First-principles data

1. lead zirconate titanate 50/50 (Pb2ZrTiO6) (R3m), N atom occupying an O lattice site, at the 9b position, nearest neighbors 1 Zr, 1 Ti and 1 Pb, mean distance 2.19 Å: HSE06 minimum N–O interatomic distance in charge state +5 1.26 Å, off-center displacement of N (charge state +5) 2.23 Å, minimum N–O interatomic distance in charge state +4 1.34 Å, off-center displacement of N (charge state +4) 1.83 Å, minimum N–Ti interatomic distance in charge state -1 1.93 Å, off-center displacement of N (charge state -1) 0.06 Å
2. wurtzite beryllium monoxide (P6_3mc), N in an interstitial position: DD-RSH-CAM (remark: this charge state isn't settled) minimum N–O interatomic distance in charge state +3 1.06 Å, minimum N–O interatomic distance in charge state +2 1.11 Å, minimum N–O interatomic distance in charge state +1 1.21 Å, minimum N–O interatomic distance in charge state 0 1.31 Å, minimum N–O interatomic distance in charge state -1 1.38 Å, minimum N–Be interatomic distance in charge state -3 1.65 Å
3. tetragonal barium metatitanate, N atom occupying an O lattice site, substitutional on Wyckoff letter c (multiplicity 2), titanium coordination number 2, mean neighbour distance 1.99 Å: DD-RSH-CAM (remark: the perfect host is probably unstable at 0 K) minimum N–O interatomic distance in charge state +5 1.21 Å, off-center displacement of N (charge state +5) 1.04 Å, minimum N–O interatomic distance in charge state +4 1.28 Å, off-center displacement of N (charge state +4) 1.68 Å, minimum N–O interatomic distance in charge state +3 1.40 Å, off-center displacement of N (charge state +3) 1.52 Å
4. A-lanthanum sesquioxide, N atom occupying an O lattice site, site 1a, local environment La: 6, O: 6, mean bond length at the site 2.94 Å: DD-RSH-CAM (remark: this charge state isn't settled) minimum N–O interatomic distance in charge state +3 1.23 Å, off-center displacement of N (charge state +3) 0.27 Å, minimum N–O interatomic distance in charge state +2 1.36 Å, off-center displacement of N (charge state +2) 0.14 Å, minimum N–La interatomic distance in charge state 0 2.77 Å, off-center displacement of N (charge state 0) 0.00 Å
5. ferroelectric orthorhombic hafnium(IV) oxide, N in an interstitial position: DD-RSH-CAM minimum N–O interatomic distance in charge state +3 1.38 Å, minimum N–O interatomic distance in charge state +2 1.29 Å, minimum N–O interatomic distance in charge state +1 1.39 Å, minimum N–O interatomic distance in charge state 0 1.33 Å, minimum N–O interatomic distance in charge state -1 1.46 Å, minimum N–Hf interatomic distance in charge state -3 2.07 Å
6. wurtzite ZnO (P63mc), interstitial N: r2SCAN minimum N–O interatomic distance in charge state +1 1.27 Å, minimum N–O interatomic distance in charge state 0 1.37 Å
7. paratellurite (tellurium(IV) oxide), N atom occupying an O lattice site: r2SCAN (remark: this charge state isn't settled) minimum N–O interatomic distance in charge state +5 1.24 Å, off-center displacement of N (charge state +5) 2.31 Å, minimum N–O interatomic distance in charge state +2 1.31 Å, off-center displacement of N (charge state +2) 0.35 Å
8. ZrO2 (P42/nmc), N on O's site: DD-RSH-CAM (remark: this charge state isn't settled) minimum N–O interatomic distance in charge state +5 1.22 Å, off-center displacement of N (charge state +5) 0.47 Å, minimum N–O interatomic distance in charge state +4 1.32 Å, off-center displacement of N (charge state +4) 0.34 Å, minimum N–O interatomic distance in charge state +2 1.37 Å, off-center displacement of N (charge state +2) 1.26 Å
9. Dy2O3 (Ia-3), interstitial N: HSE06 minimum N–O interatomic distance in charge state +3 1.26 Å, minimum N–O interatomic distance in charge state +2 1.35 Å, minimum N–O interatomic distance in charge state 0 1.35 Å, minimum N–O interatomic distance in charge state -1 1.48 Å
10. tetragonal rutile tin(IV) oxide, N in an interstitial position: HSE06 minimum N–O interatomic distance in charge state +3 1.25 Å, minimum N–O interatomic distance in charge state +2 1.33 Å, minimum N–O interatomic distance in charge state +1 1.20 Å, minimum N–O interatomic distance in charge state 0 1.32 Å
11. alpha-Al2O3 (R-3c), N on O's site: DD-RSH-CAM (remark: this charge state isn't settled) minimum N–O interatomic distance in charge state +5 1.23 Å, off-center displacement of N (charge state +5) 1.55 Å, minimum N–O interatomic distance in charge state +4 1.33 Å, off-center displacement of N (charge state +4) 1.55 Å, minimum N–Al interatomic distance in charge state 0 1.90 Å, off-center displacement of N (charge state 0) 0.05 Å